Relaxed structures from a DFT study of interstitial O near the interface of amorphous HfO2 on amorphous InGaZn4O7

They can include metastable forms and reference structures, such as a clean host or a free molecule. Learned potentials proposed many of the starting structures, and made any amorphous part.

A periodic cell (Ga11Hf40In11O158Zn44), relaxed in r2SCAN:
264
Lattice="11 0 0 0 11 0 0 0 26.5684" pbc="T T T"
O 4.362 8.648 0.063
O 7.188 0.751 0.184
O 10.931 7.127 0.537
O 2.945 6.484 0.591
In 1.68 2.529 0.816
O 9.728 9.49 0.92
O 6.701 8.974 0.99
Zn 0.116 10.853 1.046
Zn 7.316 7.099 1.139
Zn 5.167 1.811 1.414
O 1.325 4.482 1.425
O 6.163 5.513 1.354
Zn 2.8 8.359 1.364
O 1.784 9.939 1.519
O 5.068 10.931 1.545
In 7.985 10.382 1.765
Zn 4.406 6.06 1.921
O 0.12 1.645 2.043
Zn 10.193 7.924 2.195
Zn 3.227 10.94 2.263
O 2.889 1.898 2.419
Zn 5.432 9.133 2.601
O 5.596 3.062 2.732
O 8.961 4.047 2.665
Zn 7 4.322 2.664
O 8.439 7.211 2.776
O 4.126 7.794 2.838
Ga 9.595 2.38 2.886
O 8.576 0.872 2.999
Zn 1.506 5.158 3.187
O 3.512 5.407 3.582
O 0.155 6.515 3.642
O 6.931 9.835 3.673
Zn 1.194 1.783 3.754
In 3.857 3.276 3.83
O 10.203 9.173 3.925
O 4.046 10.503 4.03
In 9.093 5.682 4.124
O 1.823 3.539 4.425
Zn 9.74 0.062 4.475
Zn 5.799 0.236 4.458
Zn 8.197 8.633 4.484
O 10.269 2.002 4.646
O 7.143 4.847 4.598
Ga 3.6 7.029 4.618
O 2.193 8.361 4.617
Ga 0.395 8 4.757
O 1.453 0.327 5.097
O 5.057 2.052 5.117
Ga 2.791 10.014 5.223
Zn 6.456 3.329 5.487
O 5.09 7.394 5.648
O 8.289 7.154 5.683
Zn 1.112 4.684 5.907
O 10.114 4.983 5.871
Zn 6.542 6.123 6.06
O 8.87 10.423 6.088
Zn 9.652 3.091 6.182
O 2.452 6.103 6.231
O 6.015 10.851 6.441
Ga 1.188 1.353 6.615
O 0.112 7.948 6.572
Zn 5.402 8.964 6.736
Zn 4.677 1.291 6.834
O 7.83 2.434 6.75
O 5.393 4.522 6.857
O 3.353 9.475 6.928
Ga 7.7 0.52 6.97
O 0.567 3.035 6.97
In 9.502 6.586 7.336
Zn 10.21 9.602 7.304
O 2.857 1.135 7.448
Zn 3.754 5.313 7.489
Zn 2.027 7.692 7.53
O 0.093 0.332 7.694
O 7.673 5.521 7.987
O 6.373 8.343 8.344
In 6.615 3.673 8.423
O 5.263 2.047 8.533
Ga 2.687 10.477 8.489
Zn 0.693 3.909 8.749
O 10.725 5.588 8.738
O 9.417 8.43 8.723
O 7.719 0.293 8.775
O 3.52 6.917 8.83
O 1.48 9.11 8.829
O 2.656 4.174 8.893
Zn 3.322 2.368 9.217
Ga 0.248 0.947 9.432
Zn 4.656 8.381 9.446
In 6.762 6.482 9.597
O 4.218 10.273 9.615
Zn 5.756 0.58 9.673
O 10.693 2.62 9.814
In 7.725 9.365 9.797
O 2.044 0.791 9.86
O 5.377 4.915 10.027
In 10.954 8.964 10.283
Zn 8.295 1.363 10.443
O 7.386 3.126 10.413
In 3.324 5.535 10.448
O 10.118 10.905 10.392
Ga 10.303 5.93 10.468
O 8.452 6.136 10.872
O 6.071 8.017 10.853
O 4.093 2.106 11.043
O 0.553 7.136 11.057
O 6.926 10.996 11.117
Zn 5.589 3.367 11.357
O 8.959 8.881 11.489
In 3.326 10.994 11.54
Zn 8.433 4.28 11.623
O 10.431 4.56 11.718
Zn 10.774 2.631 11.772
O 1.584 9.803 11.92
O 2.3 4.606 12.062
O 3.722 6.916 12.078
Zn 2.066 7.964 12.155
O 9.095 1.604 12.309
Zn 9.433 10.631 12.257
Zn 2.745 2.678 12.383
Zn 8.311 7.402 12.529
Ga 5.178 7.968 12.568
O 4.723 9.758 12.588
O 1.025 1.818 12.962
Zn 6.393 10.79 12.961
Zn 0.579 5.443 13.063
O 5.138 4.019 13.158
O 6.563 7.043 13.401
O 3.708 0.948 13.462
O 8.172 4.104 13.54
Zn 3.476 5.116 13.615
Zn 1.046 10.862 13.683
O 6.537 1.626 13.792
O 9.555 6.657 13.848
O 1.398 7.112 13.754
Ga 8.27 2.273 13.873
Zn 6.474 5.105 13.94
O 10.213 9.965 13.894
Zn 10.746 8.108 14.323
O 7.175 9.597 14.298
O 2.941 3.213 14.38
O 10.927 4.252 14.609
Zn 4.08 10.268 14.595
Hf 4.796 2.246 14.674
O 4.531 8.21 14.704
O 2.185 9.725 14.862
Hf 1.129 2.679 14.973
O 9.32 1.523 15.187
Hf 9.258 5.237 15.284
O 3.099 5.753 15.434
Hf 2.59 7.713 15.387
Hf 8.764 10.3 15.404
Hf 6.523 7.849 15.521
O 0.975 0.847 15.608
O 7.242 5.887 15.584
O 4.759 0.692 16.013
O 5.078 3.769 16.044
O 0.656 7.917 16.132
O 8.482 8.322 16.102
O 8.163 3.741 16.192
O 7.544 0.445 16.561
O 10.263 9.961 16.674
O 1.829 3.298 16.797
Hf 1.318 10.247 16.859
O 5.37 6.572 16.999
O 5.883 9.101 17.02
Hf 3.362 4.642 17.127
O 9.773 5.982 17.056
O 2.918 8.771 17.146
Hf 8.725 2.072 17.21
Hf 6.583 4.717 17.343
Hf 10.143 7.957 17.482
Hf 5.829 0.069 17.66
O 10.23 3.489 18.04
O 1.933 0.664 18.096
Hf 4.463 7.931 18.168
O 10.134 1.005 18.289
O 7.235 2.87 18.318
O 2.948 6.242 18.327
Hf 0.892 2.278 18.49
O 4.876 4.295 18.494
O 0.449 9.261 18.646
O 7.672 5.84 18.716
O 8.773 8.642 18.89
O 7.44 0.276 19.028
O 4.688 9.897 18.965
Hf 9.562 5.097 19.145
O 5.088 1.51 19.214
O 2.289 3.81 19.192
O 0.155 6.663 19.176
Hf 9.297 10.599 19.561
O 5.577 7.383 19.816
Hf 4.164 3.262 20.08
Hf 1.773 5.67 20.059
Hf 7.631 7.623 20.212
Hf 7.174 2.002 20.305
O 8.612 3.639 20.381
Hf 1.097 8.88 20.448
O 0.59 2.006 20.487
Hf 4.361 0.003 20.566
O 10.904 4.647 20.743
O 2.671 7.551 20.651
O 2.396 10.379 20.654
O 8.944 1.143 20.826
O 8.936 6.368 20.927
O 10.819 10.387 21.027
O 5.876 3.443 21.108
O 3.327 1.72 21.163
O 3.484 4.956 21.23
O 8.292 9.478 21.219
O 6.139 0.538 21.479
Hf 9.984 2.76 21.547
Hf 4.653 7.351 21.668
O 4.756 9.412 21.816
Hf 1.567 0.834 21.873
O 10.913 7.96 22.02
O 6.715 7.882 22.108
O 1.334 5.893 22.323
Hf 10.15 5.896 22.466
Hf 6.681 9.926 22.588
O 7.819 2.561 22.702
O 5.643 5.881 22.712
O 1.583 3.088 22.851
Hf 9.932 9.897 22.872
O 10.802 1.139 22.996
Hf 6.45 4.077 22.986
O 1.435 9.725 22.999
Hf 2.784 4.547 23.133
O 10.213 3.945 23.211
O 3.528 7.426 23.35
O 8.28 10.958 23.352
O 8.208 5.505 23.469
Hf 1.486 7.68 23.45
O 4.524 3.464 23.587
O 2.508 0.892 23.726
O 8.773 8.347 23.796
Hf 7.068 7.11 24.121
O 5.716 0.765 24.442
O 6.01 8.931 24.427
Hf 0.361 2.526 24.538
O 10.884 6.776 24.46
Hf 7.731 1.503 24.554
Hf 4.019 1.871 24.832
O 2.382 5.734 24.77
O 10.706 9.765 24.804
Zn 9.002 4.204 24.924
O 7.046 3.561 24.984
Hf 1.807 10.449 24.989
O 9.449 2.147 25.205
O 5.574 6.166 25.299
O 2.07 8.44 25.279
O 2.245 3.015 25.418
Hf 3.874 7.193 25.41
O 10.844 4.215 25.716
Hf 9.804 8.164 25.672
O 3.62 0.063 25.829
O 7.713 10.739 25.779
O 8.141 7.057 25.933
O 0.821 0.931 26.037
Hf 5.572 10.188 26.101
Zn 5.832 4.438 26.274
Hf 1.047 5.658 26.37
O 4.721 2.838 26.46

A periodic cell (Ga11Hf40In11O158Zn44, charge +1, net moment 1 μB), relaxed in r2SCAN:
264
Lattice="11 0 0 0 11 0 0 0 26.5684" pbc="T T T"
O 7.29 1.635 0.102
O 4.316 8.625 0.077
O 10.963 7.1 0.534
O 2.925 6.447 0.623
In 1.49 2.485 0.859
O 9.692 9.443 0.945
O 6.698 8.973 0.982
Zn 7.315 7.092 1.119
Zn 0.097 10.782 1.069
O 6.152 5.531 1.335
Zn 5.618 1.889 1.412
O 1.259 4.451 1.447
Zn 2.773 8.324 1.43
O 1.844 9.967 1.428
O 5.22 0.03 1.491
In 8.017 10.276 1.941
Zn 4.392 5.992 1.955
Zn 3.325 0.022 2.124
O 10.887 1.542 2.069
Zn 10.172 7.832 2.192
O 2.695 1.854 2.462
O 5.47 3.214 2.7
O 8.911 4.019 2.736
Zn 6.971 4.374 2.692
O 8.44 7.158 2.724
Zn 5.452 9.072 2.659
O 7.928 1.123 2.811
O 4.126 7.757 2.84
Ga 9.327 2.265 2.912
Zn 1.453 5.145 3.196
O 3.442 5.387 3.595
O 0.129 6.517 3.636
Zn 1.046 1.815 3.723
O 6.935 9.745 3.744
In 3.751 3.223 3.791
O 10.22 9.18 3.949
O 4.066 10.517 3.943
In 9.041 5.7 4.133
Zn 5.855 0.298 4.364
O 1.732 3.52 4.435
O 10.107 1.878 4.629
O 7.095 4.878 4.627
Ga 3.574 6.996 4.636
O 2.19 8.363 4.581
Ga 0.404 7.967 4.763
Zn 8.246 8.809 4.796
Zn 10.197 10.947 4.769
O 1.357 0.292 5.093
O 5.026 2.049 5.066
Ga 2.807 10.023 5.146
Zn 6.398 3.342 5.47
O 8.283 7.157 5.714
O 5.059 7.385 5.662
Zn 1.075 4.698 5.912
O 10.08 4.968 5.861
Zn 6.517 6.132 6.088
O 8.908 10.338 6.126
Zn 9.613 3.08 6.162
O 2.431 6.101 6.226
O 6.049 10.848 6.372
Ga 1.214 1.377 6.627
O 0.112 7.916 6.572
O 7.806 2.414 6.728
Zn 5.393 8.978 6.714
Zn 4.707 1.274 6.796
Ga 7.719 0.502 6.948
O 0.532 3.035 6.949
O 5.368 4.507 6.869
O 3.35 9.51 6.871
O 2.874 1.142 7.405
In 9.489 6.561 7.351
Zn 10.305 9.562 7.421
Zn 3.733 5.303 7.489
Zn 2.009 7.678 7.537
O 0.061 0.372 7.667
O 7.657 5.506 7.987
O 6.374 8.342 8.322
In 6.601 3.656 8.416
O 5.258 2.02 8.513
Ga 2.693 10.478 8.455
Zn 0.684 3.899 8.744
O 10.729 5.58 8.738
O 7.725 0.277 8.756
O 3.489 6.928 8.826
O 9.432 8.391 8.759
O 1.417 9.152 8.761
O 2.645 4.168 8.883
Zn 3.336 2.369 9.205
Ga 0.246 0.949 9.424
Zn 4.666 8.371 9.423
Zn 5.764 0.554 9.648
In 6.763 6.467 9.6
O 4.208 10.259 9.589
O 2.049 0.79 9.82
O 10.69 2.619 9.815
In 7.738 9.352 9.792
O 5.36 4.912 10.019
In 10.978 8.969 10.334
Zn 8.29 1.365 10.428
O 7.382 3.128 10.406
In 3.308 5.536 10.443
O 10.12 10.901 10.38
Ga 10.31 5.936 10.468
O 6.077 8.015 10.836
O 8.457 6.139 10.872
O 4.089 2.104 11.035
O 0.586 7.124 11.048
O 6.93 10.99 11.102
Zn 5.587 3.369 11.355
In 3.333 0 11.524
O 8.967 8.884 11.499
Zn 8.436 4.281 11.621
O 10.435 4.567 11.72
Zn 10.781 2.639 11.772
O 1.591 9.798 11.9
O 2.3 4.609 12.063
O 3.735 6.907 12.083
Zn 2.09 7.965 12.168
O 9.095 1.614 12.295
Zn 9.42 10.644 12.252
Zn 2.754 2.683 12.384
Zn 8.316 7.402 12.534
Ga 5.189 7.97 12.551
O 4.723 9.755 12.569
Zn 6.387 10.794 12.949
O 1.033 1.822 12.961
Zn 0.585 5.455 13.064
O 5.149 4.025 13.153
O 6.563 7.053 13.403
O 3.72 0.947 13.459
O 8.181 4.117 13.544
Zn 3.494 5.13 13.603
Zn 1.046 10.878 13.683
O 6.542 1.628 13.783
O 1.399 7.129 13.762
Ga 8.272 2.284 13.859
Zn 6.481 5.111 13.948
O 9.562 6.675 13.857
O 10.216 9.985 13.886
Zn 10.752 8.131 14.325
O 7.17 9.612 14.298
O 2.957 3.221 14.376
O 10.937 4.27 14.616
Zn 4.086 10.277 14.596
Hf 4.808 2.249 14.674
O 4.53 8.233 14.717
O 2.183 9.742 14.862
Hf 1.143 2.698 14.97
O 9.309 1.534 15.182
Hf 9.271 5.258 15.294
O 3.111 5.771 15.422
Hf 2.592 7.729 15.395
Hf 8.759 10.326 15.394
Hf 6.522 7.864 15.52
O 0.974 0.873 15.616
O 7.253 5.907 15.587
O 4.773 0.705 16.024
O 5.099 3.786 16.031
O 0.657 7.943 16.142
O 8.478 8.347 16.112
O 8.177 3.768 16.206
O 7.556 0.455 16.585
O 10.263 9.992 16.655
O 1.848 3.312 16.793
Hf 1.32 10.269 16.854
O 5.376 6.579 17.005
O 5.884 9.111 17.027
Hf 3.381 4.654 17.107
O 9.788 6.013 17.073
Hf 8.739 2.092 17.206
O 2.918 8.787 17.16
Hf 6.592 4.731 17.345
Hf 10.129 8.002 17.472
Hf 5.841 0.075 17.672
O 10.251 3.509 18.032
O 1.947 0.677 18.097
Hf 4.47 7.943 18.171
O 10.137 1.028 18.306
O 7.243 2.87 18.319
O 2.959 6.247 18.319
Hf 0.91 2.292 18.485
O 4.882 4.289 18.484
O 0.412 9.322 18.644
O 7.679 5.857 18.726
O 8.77 8.668 18.915
O 4.709 9.897 18.991
O 7.449 0.275 19.061
Hf 9.581 5.122 19.134
O 5.098 1.504 19.23
O 2.299 3.81 19.19
O 0.194 6.728 19.207
Hf 9.323 10.62 19.576
O 5.587 7.398 19.826
Hf 1.802 5.681 20.046
Hf 4.165 3.247 20.058
Hf 7.638 7.631 20.216
Hf 7.194 2.013 20.307
O 8.642 3.642 20.365
Hf 1.087 8.859 20.416
O 0.629 2 20.494
Hf 4.376 0.004 20.589
O 2.697 7.566 20.65
O 10.934 4.658 20.719
O 2.412 10.35 20.672
O 8.961 1.148 20.863
O 8.963 6.385 20.903
O 10.85 10.383 21.044
O 5.88 3.459 21.078
O 3.338 1.708 21.187
O 3.502 4.952 21.207
O 8.335 9.512 21.282
O 6.157 0.554 21.518
Hf 10.03 2.771 21.522
Hf 4.651 7.399 21.669
Hf 1.582 0.801 21.886
O 4.763 9.439 21.88
O 10.931 7.972 22.022
O 6.726 7.906 22.116
O 1.362 5.905 22.314
Hf 10.172 5.905 22.442
Hf 6.713 9.943 22.613
O 7.791 2.581 22.665
O 5.62 5.913 22.707
O 1.615 3.111 22.883
Hf 6.431 4.128 22.939
Hf 9.941 9.902 22.888
O 10.804 1.142 22.986
O 1.43 9.741 23.043
Hf 2.824 4.565 23.104
O 10.232 3.954 23.186
O 8.226 5.539 23.406
O 3.535 7.419 23.372
Hf 1.498 7.691 23.442
O 8.274 10.913 23.54
O 4.541 3.445 23.601
O 2.46 0.912 23.788
O 8.823 8.312 23.791
Hf 7.096 7.117 24.118
Hf 7.713 1.618 24.47
Hf 0.405 2.503 24.523
O 10.916 6.742 24.452
O 6.131 8.988 24.484
O 5.76 0.739 24.583
O 2.412 5.676 24.788
O 10.697 9.752 24.844
Hf 4.013 1.885 24.897
O 7.072 3.681 24.91
Zn 9.039 4.242 24.88
Hf 1.784 10.432 25.042
O 9.456 2.152 25.127
O 5.579 6.212 25.291
O 2.058 8.41 25.285
Hf 3.835 7.141 25.435
O 2.272 2.963 25.524
O 10.862 4.172 25.707
Hf 9.84 8.106 25.658
O 3.605 0.049 25.863
O 8.166 7.021 25.922
O 0.762 0.915 26.061
Hf 5.487 10.128 26.135
Zn 5.86 4.481 26.247
Hf 1.062 5.616 26.378
O 7.601 0.321 26.496
O 4.833 2.837 26.469

A periodic cell (Ga11Hf40In11O158Zn44, charge +2), relaxed in r2SCAN:
264
Lattice="11 0 0 0 11 0 0 0 26.5684" pbc="T T T"
O 4.342 8.593 0.23
O 10.951 7.106 0.553
O 2.933 6.469 0.688
In 1.416 2.489 0.873
O 9.708 9.463 0.859
O 6.726 8.862 0.961
Zn 0.13 10.779 1.033
Zn 7.368 7.032 1.122
O 6.173 5.495 1.311
Zn 5.938 1.735 1.427
O 1.857 9.969 1.406
O 1.259 4.456 1.487
Zn 2.809 8.339 1.532
O 5.164 10.949 1.528
In 7.964 10.407 1.614
Zn 4.423 5.984 1.982
O 10.851 1.517 2.055
Zn 3.311 0.04 2.154
Zn 10.169 7.887 2.195
O 7.789 1.364 2.283
O 2.611 1.83 2.477
O 5.33 3.216 2.46
Zn 5.515 9.066 2.563
O 8.854 4.064 2.682
Zn 6.885 4.295 2.705
Ga 9.275 2.301 2.777
O 8.43 7.209 2.773
O 4.2 7.748 2.91
Zn 1.461 5.141 3.24
O 3.452 5.366 3.613
O 0.104 6.479 3.65
O 7.028 9.904 3.595
Zn 0.974 1.807 3.734
In 3.725 3.18 3.73
O 10.241 9.144 3.91
O 3.979 10.542 3.995
In 9.024 5.672 4.118
Zn 5.776 0.205 4.38
O 1.706 3.493 4.447
O 9.932 1.842 4.522
Zn 8.214 8.698 4.53
O 7.054 4.851 4.604
O 2.171 8.329 4.561
Ga 3.583 6.983 4.651
Zn 10.144 10.91 4.735
Ga 0.388 7.926 4.772
O 5.043 2.046 4.996
O 1.261 0.269 5.093
Ga 2.728 10 5.165
Zn 6.383 3.332 5.505
O 8.255 7.156 5.673
O 5.041 7.354 5.721
Zn 1.039 4.669 5.918
O 10.036 4.939 5.859
Zn 9.562 3.043 6.111
Zn 6.513 6.115 6.1
O 8.873 10.335 6.096
O 2.391 6.081 6.237
O 5.996 10.832 6.377
Ga 1.177 1.34 6.637
O 0.082 7.909 6.578
O 7.765 2.395 6.731
Zn 5.356 8.963 6.743
Zn 4.673 1.303 6.752
Ga 7.686 0.475 6.929
O 0.459 2.987 6.929
O 5.343 4.482 6.874
O 3.288 9.467 6.879
In 9.456 6.553 7.332
O 2.852 1.115 7.378
Zn 10.208 9.548 7.381
Zn 3.704 5.287 7.484
Zn 1.984 7.661 7.546
O 0.067 0.307 7.692
O 7.612 5.515 7.972
In 6.573 3.647 8.432
O 6.345 8.336 8.35
O 5.216 2.012 8.499
Ga 2.662 10.455 8.454
O 7.697 0.262 8.743
Zn 0.635 3.879 8.722
O 10.683 5.565 8.737
O 3.476 6.898 8.833
O 9.398 8.375 8.756
O 1.438 9.099 8.82
O 2.602 4.146 8.876
Zn 3.309 2.357 9.202
Ga 0.225 0.926 9.432
Zn 4.627 8.353 9.44
Zn 5.752 0.528 9.598
In 6.731 6.461 9.611
O 4.19 10.248 9.587
O 2.035 0.782 9.811
O 10.664 2.597 9.815
In 7.713 9.341 9.799
O 5.334 4.896 10.024
In 10.944 8.938 10.314
Zn 8.267 1.357 10.426
O 7.361 3.12 10.413
In 3.277 5.515 10.44
O 10.098 10.875 10.382
Ga 10.276 5.917 10.47
O 8.422 6.126 10.885
O 6.034 8.003 10.859
O 4.056 2.104 11.049
O 0.541 7.108 11.08
O 6.897 10.986 11.085
Zn 5.569 3.36 11.363
O 8.933 8.868 11.509
In 3.316 10.99 11.504
Zn 8.407 4.274 11.645
O 10.409 4.557 11.733
Zn 10.761 2.633 11.771
O 1.583 9.802 11.925
O 2.281 4.596 12.071
O 3.701 6.892 12.104
Zn 2.055 7.96 12.184
Zn 9.417 10.631 12.244
O 9.076 1.603 12.294
Zn 2.738 2.677 12.403
Zn 8.29 7.388 12.554
Ga 5.16 7.954 12.569
O 4.708 9.758 12.594
Zn 6.398 10.785 12.933
O 1.011 1.838 12.977
Zn 0.553 5.461 13.073
O 5.14 4.019 13.162
O 6.529 7.036 13.432
O 3.677 0.936 13.461
O 8.176 4.117 13.574
Zn 3.493 5.152 13.579
Zn 1.047 10.879 13.688
O 6.534 1.62 13.776
O 1.375 7.131 13.792
Ga 8.268 2.284 13.862
O 9.536 6.678 13.894
O 10.208 9.989 13.883
Zn 6.476 5.092 13.987
Zn 10.734 8.139 14.326
O 7.155 9.597 14.287
O 2.953 3.209 14.392
O 10.932 4.29 14.649
Zn 4.074 10.263 14.578
Hf 4.811 2.251 14.677
O 4.5 8.242 14.734
O 2.179 9.736 14.884
Hf 1.127 2.705 14.986
O 9.314 1.545 15.186
Hf 9.281 5.275 15.355
O 3.122 5.774 15.402
Hf 2.561 7.727 15.435
Hf 8.735 10.349 15.364
Hf 6.498 7.857 15.535
O 0.98 0.869 15.606
O 7.261 5.91 15.623
O 4.755 0.686 16.002
O 5.119 3.773 16.021
O 8.458 8.37 16.127
O 8.202 3.777 16.248
O 0.628 7.979 16.172
O 7.517 0.487 16.529
O 10.232 10.036 16.636
O 1.836 3.328 16.814
Hf 1.301 10.3 16.875
O 5.358 6.578 17.019
O 5.861 9.111 17.018
Hf 3.395 4.644 17.076
Hf 8.724 2.072 17.225
O 9.816 6.051 17.15
O 2.884 8.795 17.203
Hf 6.597 4.731 17.376
Hf 10.07 8.069 17.465
Hf 5.84 0.071 17.653
O 1.937 0.718 18.096
O 10.247 3.525 18.082
Hf 4.442 7.933 18.203
O 10.155 1.054 18.316
O 7.249 2.883 18.343
O 2.95 6.221 18.272
Hf 0.911 2.33 18.531
O 4.872 4.263 18.48
O 0.288 9.437 18.678
O 7.67 5.824 18.752
O 8.735 8.696 18.936
O 7.513 0.305 18.993
O 4.731 9.888 18.978
O 5.095 1.5 19.214
Hf 9.544 5.111 19.181
O 2.305 3.796 19.253
O 0.319 6.894 19.376
Hf 9.378 10.62 19.574
O 5.644 7.432 19.829
Hf 4.179 3.238 20.075
Hf 1.878 5.695 20.064
Hf 7.198 1.984 20.298
Hf 7.655 7.701 20.295
O 8.623 3.659 20.419
Hf 1.053 8.761 20.376
O 2.808 7.621 20.522
O 2.389 10.306 20.548
O 0.617 2.006 20.552
Hf 4.353 10.982 20.556
O 10.947 4.677 20.737
O 8.976 1.126 20.87
O 9.01 6.431 20.896
O 5.899 3.426 21.097
O 3.627 5.073 21.13
O 10.877 10.361 21.106
O 3.317 1.668 21.188
O 8.34 9.54 21.332
O 6.176 0.506 21.42
Hf 9.988 2.737 21.59
Hf 4.68 7.442 21.642
Hf 1.579 0.684 21.821
O 4.704 9.471 21.922
O 10.919 8.025 22.107
O 6.703 7.974 22.165
O 1.447 6.023 22.272
Hf 10.296 5.916 22.376
O 7.862 2.536 22.71
O 5.649 5.886 22.675
Hf 6.604 10.053 22.73
Hf 6.624 4.105 22.896
Hf 9.813 9.921 22.887
O 10.891 1.25 23.004
O 1.705 9.757 23.03
O 1.971 3.461 23.073
Hf 3.232 4.904 23.142
O 10.377 3.947 23.222
O 8.295 5.557 23.338
O 3.531 7.234 23.342
Hf 1.499 7.748 23.496
O 8.25 10.987 23.625
O 4.756 3.512 23.673
O 2.376 1.068 23.781
O 8.73 8.377 23.868
Hf 7.067 7.086 24.113
O 5.72 0.572 24.17
Hf 0.783 2.598 24.407
O 10.929 6.717 24.478
O 5.934 8.827 24.515
O 10.808 9.638 24.723
Hf 7.479 1.527 24.789
Hf 4.079 1.902 24.812
Zn 9.223 4.385 24.826
O 2.472 5.69 24.897
O 9.57 2.08 25.018
O 7.384 3.693 24.951
Hf 1.842 10.462 25.016
O 5.568 6.099 25.275
O 2.178 8.443 25.291
Hf 3.892 7.179 25.505
O 3.678 0.049 25.743
O 2.553 2.898 25.716
O 0.017 4.062 25.735
Hf 9.825 8.096 25.658
O 8.198 6.901 25.897
O 0.797 0.935 26.013
Hf 5.502 10.099 26.107
O 5.545 2.434 26.166
Zn 6.04 4.399 26.242
O 7.26 0.146 26.286
O 9.08 1.932 26.261
Hf 1.108 5.64 26.439
